PBE0-D3(BJ)//ωB97X-D3(BJ) predicts that the gas-phase ion-pair formation e⁻ + NbF4(NCO) → NbF3(NCO)⁺ + F⁻ + e⁻ (remark: not checked against measurements) has a thermochemical onset at 0 K of 9.55 eV. PBE0-D3(BJ)//ωB97X-D3(BJ) gives the gas-phase dissociative electron attachment e⁻ + AsH2(OiPr) → AsH(OiPr) + H⁻ (remark: not checked against measurements) a thermochemical onset at 0 K of 2.24 eV. B2GP-PLYP-D3(BJ)//ωB97X-D3(BJ) predicts that the gas-phase dissociative electron attachment e⁻ + AlH3(SMe2) → AlH2(SMe2)⁻ + H (remark: not checked against measurements) has a thermochemical onset at 0 K of 3.11 eV. r²SCAN-D4//ωB97X-D3(BJ) gives dissociative electron capture by gaseous AlH2 to give AlH + H⁻ (remark: not checked against measurements) a thermochemical onset at 0 K of 1.63 eV.